Computed values

Calculations on I6LiSc2 (space group P-1, no. 2) with HSE yield a computed layer band gap of 1.24 eV. With r²SCAN, we obtain for the (100) surface of SrCaPd2Sn4 (space group Amm2) (ending in Sn over CaPd) a work function of 4.26 eV. With HSE, we obtain for a (010)-oriented wurtz-stannite Cu2MnS4Si surface (terminated by 2 S over 2 Cu, from the bulk band edges) an ionization potential of 5.93 eV. With r²SCAN with HSE06 band edges, we obtain for Al on Zn's site in Cu2ZnSiS4 (space group Pc) (remark: further charges may be stable) a transition level above valence band (+1/-1) of 2.44 eV and a transition level below conduction band (+1/-1) of 0.61 eV. With r²SCAN+U, we obtain for a (001)-oriented Ba2Cr2CsF11 surface (space group I4/mmm, no. 139) (terminated by half a plane of CsF over Cr, from the bulk band edges) an electron affinity of 1.87 eV. With r²SCAN, we obtain for a (101)-oriented CdGeSr surface (space group Pnma, no. 62) (terminated by SrGe over Sr) a surface energy of 0.67 J/m2. Calculations on a (001)-oriented CaGeMn surface (space group P4/nmm, no. 129) (terminated by Ca over Ge, from the bulk band edges) with HSE yield an ionization potential of 2.38 eV. Calculations on a Cr substitutional on Zn in AsPRb2Zn2 (space group P-6m2, no. 187) (1c site (1/3, 2/3, 0)) with r²SCAN+rVV10 with HSE06 band edges (remark: further charges may be stable) yield a zero phonon line (hole capture at charge -1) of 1.01 eV, a relaxation energy (hole capture at charge -1) of 0.19 eV, a mean phonon energy (hole capture at charge -1) of 26 meV, a lower bound on the Huang Rhys factor (hole capture at charge -1) of 7.6, a classical barrier to nonradiative capture (hole capture at charge -1) of 0.85 eV and an emission peak if radiative (hole capture at charge -1) of 0.81 eV.